Computed values

According to r2SCAN meta-GGA, YPdAg2 [Pmmn, no. 59] has a formation energy of -0.49 eV atom⁻¹.